DFT results

| crystal | symmetry | functional | lattice constant a [Å] | lattice constant b [Å] | lattice constant c [Å] | density [g/cm³] | mean distance to the nearest neighbour [Å] | shortest distance from Ga to its first shell of neighbours [Å] | observed |
|---|---|---|---|---|---|---|---|---|---|
| Ga2O3 | Pbcn | HSE06 | 7.349 | 4.991 | 5.105 | 6.649 | 1.934 | 1.929 | Ga2O3 (hexagonal): density 6440 kg/m³, or 6.44 g/cm³ |